First-principles data

Within ωB97M-V/SMD//B3LYP-D4 with no outer waters, aqueous [Si(C6H5O3)(OH)4]⁻ (trigonal bipyramidal, singlet, ligand bound by 1 phenolic O; ligand, in any protonation state: maltolate) is found to have a Wiberg bond order from Si to the ligand's phenolic O of 0.47, a lowest Si–OH WBI of 0.57 and a largest Wiberg index between silicon and any coordinated OH⁻ of 0.70.
the aqueous [Si(C7H4O3)(OH)3]⁻ ion (trigonal bipyramidal, singlet, ligand bound by 1 carboxyl O and 1 phenolic O; ligand, in any protonation state: salicylate) was studied in ωB97M-V/SMD//B3LYP-D4 with no outer waters, where its Wiberg bond order from Si to the ligand's phenolic O equals 0.60, its WBI(Si–O_carboxyl) equals 0.45, its lowest Si–OH WBI equals 0.60 and its largest Wiberg index between silicon and any coordinated OH⁻ equals 0.70.